Calculated properties

At the r2SCAN+rVV10 level, NiTa2Se5 (C2/c) shows a net spin moment of 0.0 μ_B/atom.

According to r2SCANh, BaZr(BO$_{3}$)$_{2}$ (R$\bar{3}$m) has a theoretical minimum direct energy gap of 5.54 eV and a density of 4.40 g cm⁻³.